Task: estimate the r²SCAN result for the O-H pair (O_N–H_i) in wurtzite gallium nitride (net spin 1 μB at charge +1 and 0 μB at charge 0, in a metastable form at charge +1) (remark: one charge is never the lowest (negative U); the pair isn't bound at some charges; such barriers missed their lab check, and real ones can be far lower).
Answer: classical capture barrier from the configuration-coordinate curves (electron capture at charge +1) 0.10 eV, Marcus capture barrier (electron capture at charge +1) 0.20 eV, classical capture barrier from the configuration-coordinate curves (hole capture at charge 0) 0.01 eV and Marcus capture barrier (hole capture at charge 0) 0.02 eV

Q: What does HISS give for the Ge-vacancy pair (Ge_Si–V_O) in α-quartz silica (net spin 1 μB at charge +1 and 0 μB at charge 0, in a metastable form at charge +1) (remark: one charge is never the lowest (negative U); such values missed their lab check)?
A: The relaxation energy (charge +1, from the geometry of charge 0) is 1.68 eV, the Huang Rhys factor (charge +1, from the geometry of charge 0) is 60, the effective phonon energy (charge +1, along the +1/0 configuration coordinate) is 24 meV, the relaxation energy (charge 0, from the geometry of charge +1) is 2.61 eV, the Huang Rhys factor (charge 0, from the geometry of charge +1) is 53 and the effective phonon energy (charge 0, along the +1/0 configuration coordinate) is 45 meV.

Task: estimate the r²SCAN on r²SCAN+rVV10 geometries result for the reaction Ge-Se + HF → Ge-F + H-Se of one molecule with one Ge-Se bond in glassy GeSe (mean over 3 typical bonds) (remark: barely checked against measurements; a learned potential made the glass; probably about 0.2 eV too low, to judge by coupled cluster on molecules; many such bonds gave no path; at some sites the attacked bond doesn't fully break).
Answer: transition-state energy (relative to the free gas and the empty glass) 1.22 eV and activation barrier (from the molecule's lowest state beside the bond) 1.20 eV

Q: What does CCSD(T)//ωB97X-D3(BJ) give for the gas-phase dissociative electron attachment e⁻ + GaMe2(OAc) → GaMe(OAc)⁻ + CH3 (remark: not checked against measurements)?
A: The thermochemical threshold energy at 0 K is 1.86 eV.

Task: estimate the r²SCAN with half a core hole result for an O atom (neighbours In at 2.10 Å (which has 6 O), Zn at 2.11 Å (4 O), In at 2.13 Å (6 O), In at 2.15 Å (5 O)) in amorphous In-Ga-Zn-O (In:Ga:Zn = 2:1:1) (defect-free, quenched sample 7, 1 eV broadening, energy scale calibrated to ZnO's measured peak) (remark: not checked against measurements; a learned potential made the glass).
Answer: peak cross-section of the O K-edge absorption (1st of 2 peaks) 0.91 Mb and peak cross-section of the O K-edge absorption (2nd of 2 peaks) 1.06 Mb

Task: estimate the rev-vdW-DF2//r²SCAN+rVV10 result for the reaction O-Si(OEt)3* + H2O → O-Si(OH)(OEt)2* + EtOH (co-reactant's ligand exchange; following O-H* + Si(OEt)4 → O-Si(OEt)3* + EtOH; the grafted Si is bonded to two O of the surface) on hydroxylated monoclinic HfO2(-111) with 2.3×10¹⁴ cm⁻² terminal and 2.3×10¹⁴ cm⁻² bridging OH groups (1.31 nm² cell) (remark: not checked against measurements).
Answer: adsorption energy before reaction (negative if bound) -1.21 eV and reaction energy (from the separated reactants to the separated products, at the best site found) 0.08 eV

Q: What does rev-vdW-DF2 give for Ni(111) with adsorbed Al(CH3)3Cl (remark: a bond is so stretched that an adsorbate may be little more than its pieces)?
A: The Al-Cl bond length within the adsorbate is 2.27 Å.

Q: What does harmonic transition-state theory on optB88-vdW//rev-vdW-DF2 give for dissociation of Rh(acac)(CO)2* into Rh(CO)2* and acac* on Rh(211) holding 5.6 Al adatoms per nm² (1.78 nm² cell, acac: acetylacetonate) (remark: the same calculation in rev-vdW-DF2 missed its lab check on clean surfaces' barriers; it may split as it lands; the barrier may be too high, as the path starts above the reactants' lowest state; may be too fast, as any rise to the separated fragments isn't counted; further bonds break past the saddle)?
A: The log10 of the forward rate constant in s⁻¹ (200 °C) is -3.0, the log10 of the forward rate constant in s⁻¹ (300 °C) is 0.1 and the log10 of the forward rate constant in s⁻¹ (400 °C) is 2.2.

Task: estimate the DD-RSH-CAM result for a Co-on-Zn substitution (Co_Zn) in zinc-blende ZnS.
Answer: distance from the Co atom to its nearest neighbour, S (charge 0) 2.35 Å and displacement of the Co atom from the lattice site (charge 0) 0.02 Å

Task: estimate the ωB97M-V//r²SCAN+rVV10 result for the reaction Ti* + 4 CH3COOH(g) → Ti vacancy holding 4 H + Ti(CH3COO)4(g) at a top Ti atom (originally bonded to 5 O) on bare anatase TiO2(101) (1.55 nm² cell) (remark: r2SCAN+rVV10 missed its lab check on which materials etch; the last uptake includes an O atom's return to its site).
Answer: overall reaction energy per atom removed -0.94 eV

Q: What does r²SCAN+rVV10 give for Al-doped tetragonal (P42/nmc) ZrO2 with Al on 12.5% of cation sites and compensating vacancies on 3.12% of O sites (clamped to the polar phase's (111) plane at -2% biaxial strain, in its own lowest orientation, one quasi-random Zr28Al4O62 cell) (remark: not checked against measurements; the tetragonal cell is distorted, and is tetragonal only on average)?
A: The shortest edge of the pseudocubic cell is 5.035 Å, the middle edge of the pseudocubic cell is 5.074 Å and the longest edge of the pseudocubic cell is 5.156 Å.

Q: What does PBEsol give for a 2-atom Mo cluster on Si(100)-(2×1), with one NH2 and one H on each dimer, and every NH2 on the same side of the row (lowest form found, including any reaction with the surface) (remark: the same calculation in r2SCAN+rVV10 missed its lab check; may include a change of the surface itself; an atom lies within the surface; the lowest form lies wholly beneath the top layer; it reacts with the surface, and a lower structure may well be missing)?
A: The binding energy per atom against isolated adatoms (positive if bound) is 0.47 eV and the energy per atom relative to the bulk metal is 1.87 eV.